We ran PBEsol on ZnP₂ (zinc diphosphide) (space group Pna2₁) (carriers: holes, per-atom: 0.05) and found that its superconducting Tc at 0.05 holes/atom is 7.9 K, its critical temperature for superconductivity in anisotropic theory under p-type doping of 0.05 holes per atom is 8.1 K, its λep (hole-doped, 0.05 h⁺/atom) is 0.70 and its ħω_log at a doping level of 0.05 holes per atom is 21.2 meV.